Relaxed structures from a DFT study of CH3CHOH adsorbed on Ru(0001) precovered with 1.3 dmbd per nm²

They can include metastable forms and reference structures, such as a clean host or a free molecule. Learned potentials proposed many of the starting structures, and made any amorphous part.

A slab (C14H25ORu100), relaxed in rev-vdW-DF2 with the first 50 atoms held:
140
Lattice="13.5531 0 0 -6.7765 11.7373 0 0 0 25" pbc="T T F"
Ru 0 1.565 6
Ru 2.711 1.565 6
Ru 5.421 1.565 6
Ru 8.132 1.565 6
Ru 10.842 1.565 6
Ru -1.355 3.912 6
Ru 1.355 3.912 6
Ru 4.066 3.912 6
Ru 6.777 3.912 6
Ru 9.487 3.912 6
Ru -2.711 6.26 6
Ru 0 6.26 6
Ru 2.711 6.26 6
Ru 5.421 6.26 6
Ru 8.132 6.26 6
Ru -4.066 8.607 6
Ru -1.355 8.607 6
Ru 1.355 8.607 6
Ru 4.066 8.607 6
Ru 6.776 8.607 6
Ru -5.421 10.955 6
Ru -2.711 10.955 6
Ru 0 10.955 6
Ru 2.711 10.955 6
Ru 5.421 10.955 6
Ru 1.355 0.782 8.138
Ru 4.066 0.782 8.138
Ru 6.777 0.782 8.138
Ru 9.487 0.782 8.138
Ru 12.198 0.782 8.138
Ru 0 3.13 8.138
Ru 2.711 3.13 8.138
Ru 5.421 3.13 8.138
Ru 8.132 3.13 8.138
Ru 10.843 3.13 8.138
Ru -1.355 5.477 8.138
Ru 1.355 5.477 8.138
Ru 4.066 5.477 8.138
Ru 6.777 5.477 8.138
Ru 9.487 5.477 8.138
Ru -2.711 7.825 8.138
Ru 0 7.825 8.138
Ru 2.711 7.825 8.138
Ru 5.421 7.825 8.138
Ru 8.132 7.825 8.138
Ru -4.066 10.172 8.138
Ru -1.355 10.172 8.138
Ru 1.355 10.172 8.138
Ru 4.066 10.172 8.138
Ru 6.777 10.172 8.138
Ru 10.844 1.568 10.238
Ru 1.365 3.915 10.249
Ru 6.775 8.617 10.229
Ru 0.006 1.573 10.284
Ru 2.706 1.571 10.267
Ru 5.421 1.569 10.282
Ru 8.13 1.566 10.265
Ru -1.362 3.908 10.278
Ru 4.071 3.91 10.275
Ru 6.777 3.914 10.277
Ru 9.497 3.921 10.277
Ru -2.718 6.262 10.276
Ru 0.007 6.26 10.272
Ru 2.713 6.252 10.282
Ru 5.424 6.264 10.28
Ru 8.134 6.267 10.282
Ru -4.063 8.602 10.274
Ru -1.354 8.618 10.265
Ru 1.355 8.614 10.262
Ru 4.064 8.601 10.28
Ru -5.411 10.949 10.284
Ru -0.006 10.95 10.258
Ru -2.715 10.952 10.284
Ru 2.693 10.958 10.276
Ru 5.418 10.953 10.288
Ru 1.369 0.794 12.327
Ru 4.082 0.81 12.33
Ru 6.772 0.792 12.325
Ru 9.462 0.828 12.321
Ru 12.229 0.773 12.333
Ru 2.744 3.114 12.334
Ru 5.428 3.127 12.346
Ru 8.113 3.153 12.333
Ru 6.783 5.447 12.332
Ru 1.387 5.486 12.345
Ru 4.077 5.469 12.339
Ru 9.479 5.474 12.333
Ru -2.672 7.81 12.33
Ru 2.716 7.772 12.314
Ru 0.004 7.86 12.32
Ru -1.313 10.18 12.327
Ru 4.028 10.164 12.339
Ru 6.77 10.196 12.331
Ru 0.001 3.15 12.441
Ru -1.338 5.523 12.351
Ru 5.414 7.794 12.36
Ru 8.148 7.822 12.417
Ru 1.386 10.154 12.424
Ru 10.825 3.115 12.459
Ru -4.024 10.202 12.463
C 11.064 1.656 14.115
C -0.198 4.594 14.135
C 6.934 8.73 14.075
H 11.912 0.877 14.229
H -1.047 5.366 14.261
H 6.726 9.846 14.261
C 11.467 2.998 14.519
C -0.598 3.243 14.511
H 6.071 8.164 14.501
C 8.243 8.257 14.538
O 3.522 10.101 14.516
C 2.028 10.225 14.467
H 10.162 1.234 14.599
H 0.709 5.01 14.617
C -4.187 9.219 14.61
C -4.344 10.64 14.6
H -2.547 7.745 14.703
H 3.717 9.149 14.666
H -5.324 11.088 14.795
H 1.858 11.255 14.82
H -3.514 11.223 15.011
H 1.601 8.195 15.133
H -2.089 9.426 15.098
C -2.894 8.684 15.188
H 7.408 6.4 15.259
H 1.311 2.703 15.39
H 9.572 3.523 15.437
H 9.174 6.46 15.352
C 1.428 9.239 15.449
H 0.089 1.413 15.47
C 0.239 2.502 15.534
H -2.753 4.805 15.527
C 8.262 7.062 15.467
H 0.339 9.387 15.498
C 10.647 3.716 15.571
H -3.033 8.444 16.259
H 8.201 7.392 16.522
H 1.846 9.383 16.464
H -0.04 2.82 16.557
H 10.941 3.375 16.582

A slab (C14H25ORu100), relaxed in rev-vdW-DF2 with the first 50 atoms held:
140
Lattice="13.5531 0 0 -6.7765 11.7373 0 0 0 25" pbc="T T F"
Ru 0 1.565 6
Ru 2.711 1.565 6
Ru 5.421 1.565 6
Ru 8.132 1.565 6
Ru 10.842 1.565 6
Ru -1.355 3.912 6
Ru 1.355 3.912 6
Ru 4.066 3.912 6
Ru 6.777 3.912 6
Ru 9.487 3.912 6
Ru -2.711 6.26 6
Ru 0 6.26 6
Ru 2.711 6.26 6
Ru 5.421 6.26 6
Ru 8.132 6.26 6
Ru -4.066 8.607 6
Ru -1.355 8.607 6
Ru 1.355 8.607 6
Ru 4.066 8.607 6
Ru 6.776 8.607 6
Ru -5.421 10.955 6
Ru -2.711 10.955 6
Ru 0 10.955 6
Ru 2.711 10.955 6
Ru 5.421 10.955 6
Ru 1.355 0.782 8.138
Ru 4.066 0.782 8.138
Ru 6.777 0.782 8.138
Ru 9.487 0.782 8.138
Ru 12.198 0.782 8.138
Ru 0 3.13 8.138
Ru 2.711 3.13 8.138
Ru 5.421 3.13 8.138
Ru 8.132 3.13 8.138
Ru 10.843 3.13 8.138
Ru -1.355 5.477 8.138
Ru 1.355 5.477 8.138
Ru 4.066 5.477 8.138
Ru 6.777 5.477 8.138
Ru 9.487 5.477 8.138
Ru -2.711 7.825 8.138
Ru 0 7.825 8.138
Ru 2.711 7.825 8.138
Ru 5.421 7.825 8.138
Ru 8.132 7.825 8.138
Ru -4.066 10.172 8.138
Ru -1.355 10.172 8.138
Ru 1.355 10.172 8.138
Ru 4.066 10.172 8.138
Ru 6.777 10.172 8.138
Ru 4.067 8.606 10.24
Ru 0.014 1.579 10.27
Ru 2.715 1.568 10.274
Ru 5.416 1.567 10.271
Ru 8.127 1.573 10.286
Ru 10.843 1.565 10.278
Ru -1.362 3.914 10.268
Ru 1.351 3.914 10.266
Ru 4.07 3.91 10.264
Ru 6.773 3.91 10.28
Ru 9.489 3.916 10.276
Ru -2.708 6.263 10.263
Ru -0.013 6.254 10.289
Ru 2.709 6.269 10.278
Ru 5.426 6.265 10.273
Ru 8.133 6.261 10.279
Ru -4.069 8.62 10.27
Ru -1.35 8.614 10.27
Ru 1.359 8.607 10.276
Ru 6.766 8.61 10.28
Ru 2.719 10.947 10.271
Ru 5.418 10.948 10.277
Ru -5.426 10.964 10.272
Ru -2.709 10.954 10.28
Ru -0.003 10.959 10.274
Ru 4.067 0.738 12.345
Ru 1.341 0.776 12.326
Ru 6.794 0.77 12.325
Ru 12.238 0.787 12.339
Ru 0.005 3.116 12.312
Ru 8.119 3.128 12.325
Ru 10.839 3.112 12.338
Ru 1.363 5.514 12.34
Ru 4.059 5.536 12.346
Ru 6.757 5.497 12.322
Ru 0.033 7.841 12.326
Ru 5.409 7.845 12.332
Ru -2.728 7.887 12.344
Ru 2.709 7.877 12.331
Ru -4.093 10.211 12.335
Ru -1.343 10.164 12.335
Ru 1.305 10.158 12.335
Ru 6.812 10.153 12.331
Ru 9.456 0.76 12.356
Ru 5.456 3.139 12.428
Ru 2.704 3.152 12.412
Ru -1.33 5.485 12.428
Ru 9.484 5.493 12.395
Ru 8.107 7.853 12.36
Ru 4.042 10.214 12.417
C 2.847 4.628 14.134
C -3.941 7 14.118
C 3.816 11.307 14.236
H 9.798 0.412 14.263
H 3.743 5.3 14.333
H -3.05 7.676 14.33
H 10.531 2.847 14.425
O 11.818 0.364 14.52
H 3.794 0.481 14.52
C 2.994 3.228 14.546
C 9.756 5.6 14.529
H 8.712 7.507 14.534
C 4.332 2.637 14.606
C 5.537 3.405 14.605
C -2.464 4.998 14.582
H 1.959 5.143 14.558
C -1.249 5.755 14.599
H 5.769 11.45 14.657
H 5.492 4.468 14.861
H -1.282 6.817 14.861
H 6.42 2.899 15.002
H -1.353 3.181 15.019
C 11.171 3.557 15.024
H -0.378 5.24 15.013
H 5.467 0.848 15.068
C 4.432 1.21 15.087
H 7.694 5.485 15.144
H 1.785 1.547 15.24
H 0.935 3.097 15.164
H 8.538 3.925 15.217
H 2.476 10.002 15.309
C 1.902 2.629 15.403
C 8.657 5.006 15.381
C 3.472 10.448 15.445
H 4.193 9.623 15.554
H 10.766 3.443 16.048
H 4.055 1.137 16.125
H 3.474 11.055 16.369
H 2.112 2.797 16.478
H 8.867 5.168 16.457

A slab (C14H25ORu100), relaxed in rev-vdW-DF2 with the first 50 atoms held:
140
Lattice="13.5531 0 0 -6.7765 11.7373 0 0 0 25" pbc="T T F"
Ru 0 1.565 6
Ru 2.711 1.565 6
Ru 5.421 1.565 6
Ru 8.132 1.565 6
Ru 10.842 1.565 6
Ru -1.355 3.912 6
Ru 1.355 3.912 6
Ru 4.066 3.912 6
Ru 6.777 3.912 6
Ru 9.487 3.912 6
Ru -2.711 6.26 6
Ru 0 6.26 6
Ru 2.711 6.26 6
Ru 5.421 6.26 6
Ru 8.132 6.26 6
Ru -4.066 8.607 6
Ru -1.355 8.607 6
Ru 1.355 8.607 6
Ru 4.066 8.607 6
Ru 6.776 8.607 6
Ru -5.421 10.955 6
Ru -2.711 10.955 6
Ru 0 10.955 6
Ru 2.711 10.955 6
Ru 5.421 10.955 6
Ru 1.355 0.782 8.138
Ru 4.066 0.782 8.138
Ru 6.777 0.782 8.138
Ru 9.487 0.782 8.138
Ru 12.198 0.782 8.138
Ru 0 3.13 8.138
Ru 2.711 3.13 8.138
Ru 5.421 3.13 8.138
Ru 8.132 3.13 8.138
Ru 10.843 3.13 8.138
Ru -1.355 5.477 8.138
Ru 1.355 5.477 8.138
Ru 4.066 5.477 8.138
Ru 6.777 5.477 8.138
Ru 9.487 5.477 8.138
Ru -2.711 7.825 8.138
Ru 0 7.825 8.138
Ru 2.711 7.825 8.138
Ru 5.421 7.825 8.138
Ru 8.132 7.825 8.138
Ru -4.066 10.172 8.138
Ru -1.355 10.172 8.138
Ru 1.355 10.172 8.138
Ru 4.066 10.172 8.138
Ru 6.777 10.172 8.138
Ru 10.847 1.564 10.232
Ru 6.778 8.616 10.23
Ru -0.001 1.577 10.283
Ru 2.712 1.568 10.262
Ru 5.423 1.569 10.283
Ru 8.132 1.565 10.266
Ru -1.359 3.915 10.27
Ru 1.353 3.911 10.279
Ru 4.071 3.909 10.28
Ru 6.777 3.915 10.278
Ru 9.498 3.917 10.279
Ru -2.709 6.26 10.281
Ru 0.006 6.257 10.271
Ru 2.712 6.253 10.277
Ru 5.425 6.266 10.277
Ru 8.136 6.267 10.282
Ru -4.065 8.602 10.271
Ru -1.352 8.619 10.267
Ru 1.355 8.615 10.262
Ru 4.067 8.603 10.277
Ru -5.411 10.948 10.287
Ru -0.006 10.948 10.258
Ru 5.419 10.95 10.284
Ru -2.714 10.95 10.286
Ru 2.693 10.958 10.275
Ru 1.361 0.783 12.315
Ru 4.094 0.806 12.332
Ru 6.772 0.792 12.327
Ru 9.47 0.83 12.324
Ru 12.216 0.768 12.321
Ru 2.752 3.136 12.333
Ru 5.44 3.126 12.348
Ru 8.113 3.151 12.33
Ru 6.782 5.449 12.333
Ru -1.349 5.518 12.33
Ru 1.385 5.497 12.327
Ru 4.074 5.471 12.339
Ru 9.485 5.474 12.33
Ru -2.669 7.806 12.333
Ru 0.009 7.827 12.322
Ru 2.719 7.772 12.314
Ru -1.312 10.181 12.33
Ru 4.029 10.167 12.34
Ru 6.771 10.195 12.329
Ru 10.854 3.139 12.439
Ru 5.418 7.794 12.357
Ru 8.149 7.822 12.424
Ru 1.384 10.157 12.42
Ru 0.057 3.145 12.472
Ru -4.023 10.201 12.468
C 11.083 1.655 14.098
C 6.942 8.741 14.077
H 11.938 0.9 14.248
H 6.728 9.859 14.255
H 10.176 1.196 14.543
H 6.08 8.176 14.506
C 8.252 8.28 14.543
O 3.511 10.097 14.517
C 2.017 10.219 14.465
C 0.352 2.613 14.583
C 11.366 3.014 14.556
C -0.783 3.488 14.603
C -4.179 9.245 14.605
C -4.345 10.668 14.595
H -1.213 5.644 14.742
H -2.534 7.778 14.706
H 3.708 9.145 14.664
H 0.223 1.544 14.788
H -5.328 11.104 14.797
H 1.844 11.249 14.817
H 1.284 3.019 14.988
H -3.519 11.255 15.006
H 0.477 5.187 15.081
H 1.587 8.189 15.133
H -2.082 9.461 15.093
C -0.568 4.864 15.2
C -2.885 8.718 15.188
H 9.355 3.268 15.307
H 7.43 6.421 15.276
H 10.349 4.728 15.436
H 9.193 6.512 15.4
C 1.414 9.234 15.446
C 10.371 3.633 15.514
C 8.269 7.099 15.489
H 0.326 9.383 15.489
H -0.807 4.85 16.28
H -3.02 8.482 16.261
H 8.184 7.444 16.538
H 1.827 9.38 16.462
H 10.632 3.371 16.559

A slab (C14H25ORu100), relaxed in rev-vdW-DF2 with the first 50 atoms held:
140
Lattice="13.5531 0 0 -6.7765 11.7373 0 0 0 25" pbc="T T F"
Ru 0 1.565 6
Ru 2.711 1.565 6
Ru 5.421 1.565 6
Ru 8.132 1.565 6
Ru 10.842 1.565 6
Ru -1.355 3.912 6
Ru 1.355 3.912 6
Ru 4.066 3.912 6
Ru 6.777 3.912 6
Ru 9.487 3.912 6
Ru -2.711 6.26 6
Ru 0 6.26 6
Ru 2.711 6.26 6
Ru 5.421 6.26 6
Ru 8.132 6.26 6
Ru -4.066 8.607 6
Ru -1.355 8.607 6
Ru 1.355 8.607 6
Ru 4.066 8.607 6
Ru 6.776 8.607 6
Ru -5.421 10.955 6
Ru -2.711 10.955 6
Ru 0 10.955 6
Ru 2.711 10.955 6
Ru 5.421 10.955 6
Ru 1.355 0.782 8.138
Ru 4.066 0.782 8.138
Ru 6.777 0.782 8.138
Ru 9.487 0.782 8.138
Ru 12.198 0.782 8.138
Ru 0 3.13 8.138
Ru 2.711 3.13 8.138
Ru 5.421 3.13 8.138
Ru 8.132 3.13 8.138
Ru 10.843 3.13 8.138
Ru -1.355 5.477 8.138
Ru 1.355 5.477 8.138
Ru 4.066 5.477 8.138
Ru 6.777 5.477 8.138
Ru 9.487 5.477 8.138
Ru -2.711 7.825 8.138
Ru 0 7.825 8.138
Ru 2.711 7.825 8.138
Ru 5.421 7.825 8.138
Ru 8.132 7.825 8.138
Ru -4.066 10.172 8.138
Ru -1.355 10.172 8.138
Ru 1.355 10.172 8.138
Ru 4.066 10.172 8.138
Ru 6.777 10.172 8.138
Ru 6.775 8.615 10.229
Ru -0.004 1.568 10.271
Ru 2.71 1.569 10.26
Ru 5.419 1.569 10.281
Ru 8.133 1.569 10.261
Ru 10.844 1.572 10.275
Ru -1.344 3.91 10.268
Ru 1.348 3.904 10.28
Ru 4.067 3.91 10.277
Ru 6.774 3.915 10.278
Ru 9.49 3.919 10.275
Ru -2.71 6.267 10.275
Ru 0.009 6.263 10.267
Ru 2.71 6.252 10.28
Ru 5.423 6.264 10.28
Ru 8.13 6.268 10.29
Ru -4.069 8.6 10.271
Ru -1.35 8.618 10.266
Ru 1.353 8.611 10.261
Ru 4.067 8.604 10.278
Ru -5.411 10.947 10.28
Ru -2.716 10.951 10.285
Ru -0.005 10.95 10.26
Ru 2.691 10.954 10.274
Ru 5.415 10.964 10.291
Ru 1.376 0.784 12.313
Ru 4.084 0.806 12.331
Ru 6.766 0.8 12.324
Ru 9.469 0.812 12.315
Ru 12.207 0.77 12.326
Ru 2.74 3.13 12.334
Ru 5.432 3.129 12.348
Ru 8.097 3.12 12.33
Ru 6.768 5.447 12.336
Ru -1.355 5.531 12.336
Ru 1.384 5.49 12.329
Ru 4.066 5.473 12.34
Ru 9.477 5.478 12.341
Ru -2.672 7.843 12.331
Ru 0.011 7.831 12.328
Ru 2.715 7.777 12.316
Ru -1.31 10.18 12.326
Ru 4.031 10.187 12.344
Ru 6.772 10.204 12.326
Ru 0.034 3.128 12.439
Ru 10.843 3.152 12.417
Ru 5.414 7.794 12.357
Ru 8.138 7.818 12.425
Ru 1.376 10.171 12.421
Ru -4.029 10.201 12.465
C -2.569 4.62 14.119
C 6.932 8.756 14.064
H 6.738 9.882 14.239
H -1.686 5.313 14.315
C 2.053 10.43 14.435
H 10.073 5.106 14.527
H 6.057 8.214 14.497
C 8.228 8.268 14.545
O 3.505 10.083 14.525
C -1.042 2.672 14.632
C 11.159 3.234 14.558
C 0.15 3.46 14.611
H 3.553 9.103 14.616
C -4.178 9.205 14.598
C -4.312 10.629 14.606
H 11.986 0.518 14.65
H -2.556 7.704 14.65
H 2.061 11.511 14.673
H 0.097 4.53 14.835
H -5.284 11.079 14.822
H 1.05 2.982 15.009
H -3.469 11.197 15.01
H 0.116 0.92 15.132
H -2.07 9.37 15.066
C 12.629 1.264 15.171
H 9.097 3.068 15.182
C -2.887 8.643 15.153
H 7.38 6.423 15.29
H 1.255 8.601 15.306
H 10.009 1.558 15.357
C 10.081 2.651 15.445
C 8.188 7.127 15.541
C 1.292 9.683 15.512
H 0.256 10.05 15.543
H 9.127 6.561 15.576
H 12.301 1.245 16.228
H -3.012 8.385 16.222
H 10.287 2.891 16.507
H 1.75 9.847 16.506
H 8.002 7.523 16.558
